DFT results

alpha-quartz SiO2, point defect Pt_i, net spin 1 μB at charge +1 and 0 μB at charge 0
functional: r²SCAN
remark: such energies were too low in their lab check
vertical emission energy if radiative (electron capture at charge +1): 2.36 eV
vertical photoionization energy (electron release from charge 0): 5.61 eV
vertical emission energy if radiative (hole capture at charge 0): 1.00 eV
vertical photoionization energy (hole release from charge +1): 4.25 eV

monoclinic HfO2, point defect Ru_Hf, net spin 0 μB at charge -2 and 1 μB at charge -3
functional: r²SCAN
remark: a lower electronic state was found; one charge is never the lowest (negative U); the host also self-traps holes; such energies were too low in their lab check
vertical emission energy if radiative (hole capture at charge -3): 1.78 eV

4H-SiC, point defect Be_Si, on the hexagonal site of Si, net spin 1 μB at charge -1 and 0 μB at charge -2
functional: r²SCAN
remark: such energies were too low in their lab check
vertical emission energy if radiative (electron capture at charge -1): 1.16 eV
vertical photoionization energy (hole release from charge -1): 1.45 eV

β-Si3N4 (P63/m), interstitial Ti, net spin 3 μB at charge +1 and 2 μB at charge 0
functional: r²SCAN
remark: one charge is never the lowest (negative U); such energies were too low in their lab check
vertical emission energy if radiative (electron capture at charge +1): 0.21 eV
vertical photoionization energy (electron release from charge 0): 1.34 eV
vertical emission energy if radiative (hole capture at charge 0): 3.65 eV
vertical photoionization energy (hole release from charge +1): 4.78 eV

diamond (C), point defect Fe_C, net spin 0 μB at charge 0 and 1 μB at charge -1
functional: DD-r2SCAN
remark: such values missed their lab check
vertical emission energy if radiative (electron capture at charge 0): 1.25 eV
vertical photoionization energy (electron release from charge -1): 1.74 eV
vertical emission energy if radiative (hole capture at charge -1): 3.84 eV
vertical photoionization energy (hole release from charge 0): 4.34 eV

baddeleyite (ZrO2), point defect Te_O, on the O site with 4 Zr neighbours at a mean 2.21 Å, net spin 0 μB at charge +6 and 1 μB at charge +5
functional: HISS
remark: it has rearranged away from the named sites; one charge is never the lowest (negative U); an unsure charge correction; such values missed their lab check
vertical emission energy if radiative (electron capture at charge +6): 1.56 eV
vertical photoionization energy (electron release from charge +5): 5.91 eV

Si-I, point defect Ta_Si, net spin 0 μB at charge +1 and 1 μB at charge 0
functional: HSE06
remark: such energies were too low in their lab check
vertical emission energy if radiative (electron capture at charge +1): 0.28 eV
vertical photoionization energy (electron release from charge 0): 0.92 eV
vertical emission energy if radiative (hole capture at charge 0): 0.22 eV
vertical photoionization energy (hole release from charge +1): 0.86 eV

alpha-GaN, point defect As_N, net spin 1 μB at charge +1 and 0 μB at charge 0
functional: HSE06
remark: such energies were too low in their lab check
vertical emission energy if radiative (electron capture at charge +1): 2.32 eV
vertical photoionization energy (electron release from charge 0): 3.20 eV
vertical photoionization energy (hole release from charge +1): 0.89 eV